| Compound | Symmetry | System | Method | Atomic volume [A^3/atom] |
|---|---|---|---|---|
| hexagonal molybdenum dinitride (MoN$_{2}$) | P6$_{3}$/mmc, No. 194 | at a pressure of 10 GPa | WC | 9.1 |